Calculated properties

Compound  Symmetry  Case  Theory  Theoretical bandgap energy [eV]  expt.
zinc-blende BeSe  F-43m  -  M11  7.7  band gap = 4.2 eV
Cu4PtCa  #187  -  HSE06 hybrid DFT  0.0  -
ordered AlSI0.5Br0.5  #8  +3.6% shear strain between [010] and [100]  DSH  4.0  -
NiPdSi2  #25  -  r2SCAN+rVV10+SOC  0.0  -